## a-SiO2 (4.1 OH/nm²), bis(cyclopentadienyl)dihydridomolybdenum adsorbed, 1.45 nm² cell
transition-state theory on HSE06-D3(BJ)//r2SCAN+rVV10 results
remark: not checked against measurements; one patch of a glass that a learned potential made; the slab has a lower form
Arrhenius activation energy of molecular desorption (250 °C): 1.24 eV
log10 of the rate constant of molecular desorption in s⁻¹ (150 °C): 2.5
log10 of the rate constant of molecular desorption in s⁻¹ (250 °C): 5.4
log10 of the rate constant of molecular desorption in s⁻¹ (350 °C): 7.3
log10 of the rate constant of molecular desorption in s⁻¹ (450 °C): 8.6